Computed values

SnSi3O8 (P2)
functional: PBE+D3
remark: doubtful: it includes the strain energy of another functional's geometry
ΔH_mix relative to SnO2 (Pbcn) and SiO2 (Pbcn): 82.21 meV per atom

monoclinic Sn3SiO8 (P2)
functional: DFT-r2SCAN
ΔH_mix relative to SnO2 (Pbcn) and SiO2 (Pbcn): 63.36 meV per atom